Calculated properties

We ran HSE06@PBE on Sn2PbSeTe2 (P3m1) and found that its calculated minimum direct energy gap is 0.195 eV.
When K2WBr6 (Fm-3m, no. 225) is calculated with PET-OMat-S (machine-learned potential), the cell volume per atom is 33.5 Å³ per atom.
We ran HSE06@PBE on the ε-In2S3(10-11) surface (slab thickness = 11.0 Å) and found that its electron affinity χ is 5.21 eV.
We ran DFT (LDA) on a free-standing 2D crystal of ScSbSTe2 (R3m, no. 160) (3-layer-thick film) and found that its DOS at E_F is 0.225 states/eV per atom.
When NaBiTeSe (P3m1, no. 156) is calculated with DFT-PBE, the unit cell dimension a is 5.178 angstrom and the c lattice constant is 13.39 angstrom.
We ran PBE0@PBE on the (110) surface of CsKSnCl6 (F-43m) (14.9 Å film) and found that its calculated minimum direct energy gap is 4.757 eV.
When the (110) surface of MgO (Fm-3m) (18.0 Å film) is calculated with DFT (LDA), the E_surf is 2.72 J m⁻². When MgO (Fm-3m) is measured, the mean surface energy is 1.2 J/m² (298 K).
We ran PET-OMAD-S (machine-learned potential) on WMoSi4 (Cmme, no. 67) (remark: without LO-TO splitting) and found that its top zone-centre optical mode is 420 cm^-1.
When the Ni3Sn4(001) surface (C2/m, no. 12) (slab thickness = 15.0 Å) is calculated with DFT-PBE (remark: doubtful: it includes the strain energy of another functional's geometry), the E_surf is 0.82 J m⁻².
When a neutral vacancy on the C sublattice (VC) (site 2 of 3) in Hf4ZrC5 (R-3m, no. 166) (30-atom host supercell) is calculated with DFT-PBEsol, the D(E) averaged from about 0.4 eV below to about 0.4 eV above E_F is 0.156 states/eV per atom.
When the rutile GeO2(110) surface (slab thickness = 12.5 Å) is calculated with DFT-PBEsol, the nearest-neighbor distance averaged over all atoms is 1.858 angstrom, the distance between the top and bottom atomic planes of the slab is 12.04 angstrom and the shortest interatomic distance is 1.812 angstrom.
When the Ni2InBi(100) surface (Pmn2_1, no. 31) (slab thickness = 4.0 Å) is calculated with PET-OMat-S (machine-learned potential), the E_surf is 0.61 J m⁻².